Q: What does DFT (r2SCAN) give for AlIrTi6 (Amm2)?
A: The energy of formation is -0.39 eV/atom.